First-principles data

Compound; Space group; System; Theory; Remark; Result; expt.
ScRuRh2B; P4/mmm; -; r²SCAN; -; density of states within about 0.4 eV of the Fermi level 0.550 states/eV per atom; -
Co5Cu2; Immm; (100) face, 6.2 Å thick film; GGA-PBEsol; doubtful; spin polarisation near the Fermi level -73.46 %; -
LaIrSbO6; P312; (11-20) face, 7.9 Å thick film; GGA-PBEsol; -; "density of states within about 0.2 eV of the Fermi level 0.262 states/eV per atom; spin polarisation near the Fermi level -56.62 %; largest spin moment on one atom 0.490 μB"; -
face-centered cubic Co; -; Cd substitutional, sublattice concentration 1/27; PBEsol+DMFT; -; "largest lasting moment of a d shell in the paramagnet 0.877 μB; largest instantaneous moment of a d shell 1.660 μB"; -
CuAsSe2; Pnma; -; optB86b-vdW; doubtful: it includes the strain energy of another functional's geometry; formation energy -0.09 eV per atom; CuAsSe2 (phase not stated): formation enthalpy = -73.8 kJ/mol (298 K, EMF)
BeGaAlSe4; I-4; substitutional Pb impurity at the Al site, sublattice concentration 1/8; HSE; -; substitution energy 2.71 eV; -
InGaSTe; -; 2D sheet; HSE; doubtful; ionization energy 6.50 eV; -
LaBrI2; Cmcm; -; rVV10; -; formation energy -2.07 eV per atom; -
Ge3Te4; C2/m; -; r²SCAN; -; volume 28.3 Å³ per atom; -
NaFeO6I; P312; -; vdW-DF2; -; largest spin moment on one atom 1.624 μB; -
Al; -; (001) face, 6.0 Å thick film; r²SCAN; -; "mean distance to the nearest neighbour 2.816 Å; distance between the film's outermost nuclei 3.975 Å; shortest distance between two atoms 2.816 Å"; -
InGa2AlP4; I-4; substitutional Sn impurity at the Al site, sublattice concentration 1/5; SevenNet-0 (machine-learned potential); -; substitution energy 1.23 eV; -
Mg3FeAl9Si5; P-62m; Cu substituting for Al (3-fold site), 1 in 18; r²SCAN; -; density of states within about 0.4 eV of the Fermi level 0.209 states/eV per atom; -
ZnVO3; P-1; (001) surface, 5.0 Å film; r²SCAN; -; ionization energy 5.30 eV; -
In5AsSb4; R-3m; (11-20) face, 6.3 Å thick film; GGA-PBEsol; -; "mean distance to the nearest neighbour 2.916 Å; distance between the film's outermost nuclei 5.655 Å; shortest distance between two atoms 2.697 Å"; -
Cu3AgSi2S2Se4; P1; -; r2SCAN0; -; computed band gap 2.86 eV; -
HfTaV2S8; P2/m; -; HLE17; -; magnetic moment 0.25 μB per atom; -
V3Ir5; Amm2; substitutional Rh impurity at the Ir site (site 2 of 3), sublattice concentration 1/20; PET-OMAD-S (machine-learned potential); -; substitution energy 0.16 eV; -
MgMnAu2; Fm-3m; (110) face, 4.5 Å thick film; PBEsol+SOC; -; "density of states within about 0.2 eV of the Fermi level 0.593 states/eV per atom; largest spin moment on one atom 4.007 μB; largest orbital moment on one atom, in size 0.020 μB"; -
Ba2CaMoO6; C2/m; (010) face, 11.7 Å thick film; GGA-PBEsol; -; surface energy 0.91 J/m²; -
Pb2SSe; I41/amd; (001) face, 9.0 Å thick film; HSEsol; doubtful: it includes the strain energy of another functional's geometry; surface energy 0.30 J/m²; -
YPd2Si2; -; (100) film, about 8 Å thick, with Pt for the outermost Pd; GGA-PBEsol; -; "mean distance to the nearest neighbour 2.489 Å; height between the outermost atoms 6.579 Å; distance from a replaced site to the nearest atom of the rest of the film 2.350 Å"; -
Rh2Ni3; Immm; (001) face, 12.8 Å thick film; SOGGA; -; magnetic moment 0.69 μB per atom; -
NiC2N2S2; C2/m; neutral C self-interstitial, 42-atom simulation cell; r2SCAN+rVV10; -; "net spin moment of the cell 10 μB; largest spin moment on one atom 1.490 μB"; -